* Cs₃AgSn₄(120) (#59): r2SCAN+rVV10 (remark: perhaps lowered by a distortion) surface energy 0.30 J/m²
* vulcanite (CuTe), (001) face: LDA work function 4.59 eV
* Zr₆ZnGa(321) (#200): r²SCAN work function 3.45 eV
* CuIn2AsTe2 (Cc): HSE calculated least direct gap 0.70 eV, calculated band gap with spin-orbit coupling 0.53 eV
* BaCu₂Se₂ (#139), V_Cu[0], Cu-rich: r²SCAN defect formation energy 0.03 eV
* KNa2CrO4 (I-42m): r2SCAN+U net moment 0.00 μB per atom
* Cd₂TeSe (#115), As_Te: the study of a defect (r2SCAN+rVV10, along one configuration coordinate) width of the defect's emission band at half its height, at 300 K 0.18 eV
* Ra₃Y₄O₉ (#148): HSE calculated band gap 4.64 eV